Simulation summary

According to r²SCAN, an iron-on-chromium substitution (Fe_Cr) in hollandite Cr₄KO₈ (25% Fe doping) has a unit-cell parameter a of 9.681 Å and a c of 2.932 Å. According to PBEsol, the (110) surface of NaRaIrH6 (F-43m) (8.4 Å film) (remark: doubtful: the cells may differ in a second way, such as a distortion that only some of them made, so their differences needn't come from the stated change) has a computed minimum vertical band gap of 3.001 eV. At the PBEsol level, the (010) facet of Cd₃S₂Te (No. 43) (thickness t = 19.2 Å) shows a computed minimum vertical band gap of 1.106 eV. At the r²SCAN level, hcp Co shows a unit-cell parameter a of 2.467 Å and a c of 4.016 Å. Experimentally, it has a = 2.51 Å (hcp, 298 K). At the PBEsol+D3(BJ) level, neutral selenium on the germanium site (Se_Ge) in GeS₂Se₂Sn (No. 156) (24 atoms per supercell) shows a computed occupied-unoccupied gap of 0.178 eV. At the MS-PBEl level, L12 NbRu₃ (No. 221) shows a DOS near EF (about ±0.4 eV) of 1.051 states/eV per atom. At the PBEsol level, a bismuth-on-cadmium substitution (Bi_Cd) in sodium thallium cadmium telluride (NaTlCdTe₂) (No. 12) (1 out of 6) shows a substitution energy E_sub of 1.37 eV. At the PBEsol+DMFT level, Ta2VFe3 (P63/mmc) shows a maximum dynamically screened moment of a d shell in the paramagnetic state of 0.447 μB, a maximum equal-time d-shell moment of 1.828 μB and a m*/m_band of 1.392. At the PBEsol level, the (100) facet of F₆HHgLi₂ (No. 12) (thickness t = 5.6 Å) shows a specific surface energy of 0.20 J/m^2. At the PET-OMAD-S (machine-learned potential) level, a selenium-on-tellurium substitution (Se_Te) (3-fold site) in AgITe₃ (No. 53) (1 out of 24) shows a substitution energy E_sub of -0.06 eV. At the r2SCAN+rVV10 level, Ag substituting for Cu in Pt2CuAl (P4/mmm) (1 in 8) shows a DOS near EF (about ±0.4 eV) of 0.205 states/eV per atom. According to AM05, an antimony-on-sulfur substitution (Sb_S) (site 3 of 3) in Pb₆S₅Se (No. 47) (1 out of 10) (remark: doubtful: it includes the strain energy of another functional's geometry) has a substitution energy E_sub of 1.90 eV. According to r²SCAN, Hf3Cu6Ga5 (C2/m) has a DOS near EF (about ±0.4 eV) of 0.370 states/eV per atom. At the LDA level, intermetallic YSc₇ (No. 225) shows a DOS near EF (about ±0.4 eV) of 1.890 states/eV per atom. According to PBEsol, the (110) facet of intermetallic MgTm (No. 221) (thickness t = 5.4 Å) has a computed band gap Eg of 0.00 eV. At the r2SCAN+rVV10 level, a nanosheet of Mo₂SeTe₃ (No. 10) (4 layers thick) shows a me* of 0.60 m_e. At the PBEsol level, the (110) facet of platinum nickel antimonide (PtNiSb₄) (No. 10) (thickness t = 9.5 Å) shows a DOS near EF (about ±0.2 eV) of 0.288 states/eV per atom. According to HSE06, a neutral magnesium-site vacancy (V_Mg) (14-fold site) in intermetallic Mg₃AgIn (No. 221) (30 atoms per supercell) has a DOS near EF (about ±0.4 eV) of 0.295 states/eV per atom. According to HSE06, a neutral gold-site vacancy (V_Au) (4-fold site) in intermetallic SrAu₂Ga₂ (No. 129) (30 atoms per supercell) has a DOS near EF (about ±0.4 eV) of 0.392 states/eV per atom. According to r2SCAN+SOC, the (100) facet of intermetallic Ba₂Rh (No. 136) (thickness t = 10.7 Å) has a DOS near EF (about ±0.2 eV) of 0.899 states/eV per atom. According to PBEsol, a selenium-on-iodine substitution (Se_I) (site 1 of 2) in cesium chromium iodide (CsCrI₃) (No. 60) (1 out of 24) has a cell spin magnetic moment of 31 μB and a largest local magnetic moment (spin contribution) of 3.711 μB. At the vdW-DF3-opt2 level, an indium-on-germanium substitution (In_Ge) (site 4 of 8) in Ge₈SiSn (No. 160) (1 out of 24) shows a DOS near EF (about ±0.4 eV) of 0.130 states/eV per atom. According to PBEsol, manganese iron cobalt germanide (Mn₆Fe₃Co₂Ge) (No. 65) has a formation energy from the elements of 0.02 eV/atom. At the PBEsol level, a neutral native barium interstitial (Baᵢ) in barium scandium oxide (Ba₃Sc₂O₇) (No. 139) (24-atom supercell, referenced to the pure elements) shows an E_form of -2.54 eV.